Crystal & Space group & Case & Method & Remark & Result \\
\hline
Ag$_{11}$CuSbSn$_3$ & Pmm2, orthorhombic & neutral Sn vacancy ($\mathrm{V_{Sn}}$) (next to 12 Ag), pure-element reservoirs, 32-atom supercell & HSE06 & doubtful: it includes the strain energy of another functional's geometry & E$_f$ 1.13 eV \\
copper(II) sulfate (CuSO$_4$) & P2$_1$/m, monoclinic & 2D slab, 2-layer & rVV10 & not the ground state & valence band maximum below the vacuum level 7.37 eV \\